Simulation summary

Q: What does r2SCAN+rVV10 give for Bi(01-12) (R-3m)/FeP2(010) (Pnnm) (remark: this method failed a lab check: work of separation)?
A: The ideal work of separation is 0.95 J/m².

Task: estimate the r2SCAN+rVV10 with HSE06 band edges result for the As2S3(010) (P21/c)/RuSi(110) (P213) interface.
Answer: E_v(As2S3) - E_v(RuSi) -0.90 eV and E_c(As2S3) - E_c(RuSi) 1.11 eV

Task: estimate the r2SCAN with HSE06 band edges result for VRh3/GaN(000-1) (remark: this method failed its lab check).
Answer: Schottky barrier height for electrons 1.00 eV and Schottky barrier height for holes 2.16 eV

Q: What does DFT-r2SCAN give for Si in place of Ga at the interface of ErAs(001) on GaAs(001), ending in As (0.78×10¹⁴ per cm²) (remark: a nearly equal site gives another shift; the Fermi level reaches a band edge; an idealized interface; this method failed its lab check on Si and Ge)?
A: The change in n-type Schottky barrier height (doped − undoped) is -0.07 eV.

Task: estimate the HSE06 with r2SCAN's spin-orbit shift result for the PtS2/Mo0.75W0.25S2 vdW heterojunction.
Answer: calculated band gap E_g of Mo0.75W0.25S2 2.064 eV and calculated band gap E_g of PtS2 2.621 eV

Q: What does r2SCAN with HSE06 band edges give for IrSn2/AlN(0001) (remark: this method failed its lab check)?
A: The Schottky barrier height for electrons is 2.53 eV and the Schottky barrier height for holes is 3.08 eV.

Q: What does dielectric-dependent PBE0 give for the Sr0.8Al0.2O0.8N0.2/4H-SiC interface (remark: a learned potential made the glass)?
A: The calculated insulator band gap is 2.614 eV.

Task: estimate the r2SCAN+rVV10 result for a film of TiN(001) on Si-ended 312 MAX-structured Ti3SiC2(0001).
Answer: ideal work of separation 1.89 J/m², work of adhesion (limited to the metal's work of cohesion) 1.89 J/m², contact angle 86 degrees and interfacial distance 2.59 angstrom

Q: What does dielectric-dependent PBE0 give for the B2O3/single-layer MoS2 interface (remark: a learned potential made the glass; this method failed its lab check)?
A: The calculated insulator band gap is 10.383 eV.

Task: estimate the r2SCAN+rVV10 result for Sn(101) (I41/amd)/HoTl(110) (Pm-3m).
Answer: ideal work of separation 1.64 J/m², shortest film–substrate distance 2.92 angstrom and contact potential across the interface 0.34 eV

Task: estimate the r2SCAN+rVV10 result for a film of Os(0001) on litharge-structured PbO(001) (remark: this method failed a lab check: a work of adhesion's change between two substrates).
Answer: ideal work of separation 1.11 J/m², work of adhesion (limited to the metal's work of cohesion) 1.11 J/m² and contact angle 134 degrees

Q: What does r2SCAN+rVV10 with HSE06 band edges give for I4/mcm TiSb2(110) on Pnma InSbS3(001) (remark: this method failed a lab check: a barrier's change between two metals on one substrate)?
A: The Schottky barrier height for electrons is 0.57 eV and the Schottky barrier height for holes is 1.58 eV.

Q: What does r2SCAN+rVV10 give for a film of Pb(001) on TiSi2(010) (C49 type)?
A: The ideal work of separation is 1.09 J/m², the work of adhesion (limited to the metal's work of cohesion) is 0.93 J/m², the contact angle is 0 degrees and the interfacial distance is 2.37 angstrom.

Task: estimate the DFT-r2SCAN result for Ir/β-Ga2O3(001).
Answer: interfacial energy 2.71 J/m²

Task: estimate the r2SCAN with HSE06 band edges result for Mg2Cu/diamond(111) (remark: this method failed its lab check).
Answer: Schottky barrier height for electrons 4.44 eV and Schottky barrier height for holes 0.86 eV

Task: estimate the r2SCAN+rVV10 result for WC(10-10) (P-6m2)/CdSe(11-20) (P63mc) (remark: this method failed a lab check: work of separation).
Answer: ideal work of separation 0.75 J/m²

Task: estimate the DFT-r2SCAN result for crystalline NbVC2 on amorphous Al2O3 with 7 O/nm² between them (remark: a learned potential made the glass; this method failed its lab check).
Answer: Φ_m,eff 4.889 eV

Q: What does r2SCAN+rVV10 give for a film of Tl(0001) on β-NaFeO2-structured MgSiN2(100) (remark: this method failed its lab check)?
A: The ideal work of separation is 0.86 J/m², the work of adhesion (limited to the metal's work of cohesion) is 0.86 J/m² and the contact angle is 33 degrees.

Q: What does r2SCAN+rVV10 give for PdCoO2(01-12) (R-3m)/SrBi2Ta2O9(110) (Cmc21)?
A: The shortest film–substrate distance is 1.88 angstrom and the dipole-induced potential shift at the interface is 0.85 eV.

Task: estimate the r2SCAN+rVV10 result for HfMo2(111) (Fd-3m)/Ca5P3O12F(0001) (P63/m).
Answer: shortest film–substrate distance 2.14 angstrom and dipole-induced potential shift at the interface 1.33 eV

Q: What does r2SCAN+rVV10 give for ScS(100) (Fm-3m)/MgO(100) (Fm-3m) (remark: this method failed a lab check: work of separation)?
A: The ideal work of separation is 0.50 J/m².

Q: What does DFT-HSE06 give for Al(001) contact on Ge(001) with interfacial Ge replaced by Te (incorporated dose: 1.55x10^14 at/cm2) (remark: a lone dopant may differ; an idealized interface; the same calculation in r2SCAN failed its lab check)?
A: The barrier height for electrons (Φ_B,n) is 0.38 eV and the Schottky barrier height to p-type material, φ_Bp is 0.37 eV.

Task: estimate the r2SCAN with HSE06's opening result for the amorphous SiO2/largely crystalline HfO2 stack with an B–Pm oxide layer, 75% B and 25% Pm (remark: a learned potential made the glass; 4f levels left out).
Answer: calculated slab E_g 5.045 eV

Q: What does r2SCAN with HSE06 band edges give for ZrSi2/AlSb(110) (remark: this method failed a lab check: a barrier's change between two contacts on one III–V crystal; this method failed a lab check: a barrier's change between two nitrides or other such compounds on Si or Ge)?
A: The Schottky barrier height for electrons is 0.79 eV and the Schottky barrier height for holes is 0.78 eV.